BaOs2O6 (P-31m); r²SCAN; effective mass of electrons: 4.70 m₀
Cs2YPuS4 (P2/m); r2SCAN+rVV10; magnetization: 0.25 T
NaInTaCl6 (P-31c); r2SCAN+rVV10; magnetic moment: 0.1 Bohr magnetons per atom
C17H14O6S (P-1); HSE; calculated bandgap: 3.5 eV
Y2PdPt3Ga2 (P3m1); r²SCAN; calculated electronic band gap E_g with SOC included: 0.00 eV
Ba2Pd6CuP (R-3m); r²SCAN; Re(ε) at 633 nm: 1.3; imaginary part of the dielectric function at 633 nm: 12
HfTiO4 (I41/a); r2SCAN shifted to the HSE06 gap; static refractive index n(0): 2.20; ε_∞: 4.85; optical constant n at 589 nm: 2.25; long-wavelength birefringence: 0.150; birefringence (λ = 589 nm): 0.165; ν_d: 34; vs measured: HfTiO4 (orthorhombic, Pbcn): refractive index 2.2 (film, at 550 nm, annealed, XPS Hf:Ti 0.38:0.62)
Ca4Au10In3 (Cmce); r²SCAN; shear modulus μ: 28.3 GPa; elastic modulus: 76.3 GPa; transverse contraction ratio: 0.35; theoretical density: 11.5 g/cm³; bulk modulus of elasticity: 82.1 GPa; A^U: 0.06
MgZn4O5 (P3m1); r²SCAN; shear modulus μ: 43.8 GPa; elastic modulus: 119 GPa; transverse contraction ratio: 0.36; theoretical density: 5.14 g/cm³; bulk modulus of elasticity: 144 GPa; A^U: 0.05
Ti5Ge2Sb (I4/mcm); r²SCAN; Fermi-level density of states: 0.93 per eV per atom
ZrCo2Cu (P4/mmm); r²SCAN; interband ε_2 averaged over 800–2500 nm: 26
Ba2RhSn6 (P-3m1); r²SCAN; zz component of the Sn electric-field-gradient tensor in its principal axis system: -13.4 ×10²¹ V/m²; Sn quadrupolar asymmetry parameter η_Q: 0.07
Sr2La4Sb3N2 (I4/mmm); r2SCAN+rVV10; single-crystal elastic constant C11: 107 GPa; single-crystal elastic constant C12: 49.8 GPa; single-crystal elastic constant C13: 29.8 GPa; single-crystal elastic constant C33: 104 GPa; single-crystal elastic constant C44: 26.0 GPa; single-crystal elastic constant C66: 43.3 GPa
In4As3S (I-42m); r2SCAN+rVV10; interband imaginary permittivity ε″ at 3 eV: 8.5; interband imaginary permittivity ε″ at 5 eV: 10
BaAgIn2Ge (I4mm); r²SCAN; reflection dip wavelength λ_dip: 490 nm; reflectance R(λ_dip): 56 %
BaZnGeO4 (P63); r2SCAN + SOC; spin splitting of the valence band: 19 meV; CB spin splitting: 0.00 meV
Ca3MgO4 (P4/mmm); r²SCAN; nearest-neighbour Mg–O distance: 2.17 Å; nearest-neighbour Ca–O distance: 2.23 Å
BaSrZnAs2 (Cmc21); r2SCAN + SOC; SOC-induced split-off energy of the valence band: 0.23 eV; spin splitting of the valence band: 0.00 meV; spin-splitting parameter α of the valence band: 0.15 eV Å; CB spin splitting: 0.00 meV; conduction-band spin-splitting coefficient α: 0.09 eV Å
L12 Ni3Pd (Pm-3m); r²SCAN (remark: metallic, and in good metals electrons carry most of the heat); bulk/shear modulus ratio: 2.33; longitudinal sound velocity v_L: 5.69 km s⁻¹; transverse acoustic velocity: 2.97 km s⁻¹; average sound velocity: 3.32 km s⁻¹; Debye temperature θ_D: 435 K; minimum lattice contribution to the thermal conductivity: 1.3 W m⁻¹ K⁻¹
CaPd4GaSn2 (R-3m); r²SCAN; zz component of the Ca electric-field-gradient tensor in its principal axis system: -0.42 ×10²¹ V/m²; Ca quadrupolar asymmetry parameter η_Q: 0.00; magnitude of e²qQ/h at the Ca site: 0.411 MHz; highest pure quadrupole resonance frequency of calcium: 0.088 MHz; zz component of the Ga electric-field-gradient tensor in its principal axis system: -2.72 ×10²¹ V/m²; Ga quadrupolar asymmetry parameter η_Q: 0.00
La3Cu3Ga (Cmcm); r²SCAN; interband imaginary permittivity ε″ at 3 eV: 7.5; interband imaginary permittivity ε″ at 5 eV: 7.3
Mg2Pt3Zn (P-3m1); r²SCAN; 5d-projected local density of states at the Fermi level per eV per platinum atom: 0.49; 3d-projected local density of states at the Fermi level per eV per zinc atom: 0.009
BaZnAl2 (R-3m); r²SCAN; reflectivity for light of wavelength 450 nm: 49 %; reflectivity for light of wavelength 550 nm: 55 %; reflectivity for light of wavelength 633 nm: 50 %; reflectivity for light of wavelength 650 nm: 48 %
Pt2Bi3Te (P21); r2SCAN+rVV10; mean Bader atomic volume of platinum: 23.4 Å³; mean Bader atomic volume of bismuth: 25.7 Å³; mean Bader atomic volume of tellurium: 27.2 Å³